an isolated pair of neutral V and Bi atoms, lowest electronic state found, spin-unrestricted | scalar-relativistic MP2 (remark: less sure, as one determinant describes the pair poorly; unlike r2SCAN's) | Nα − Nβ at R = 1.4 Å 0.00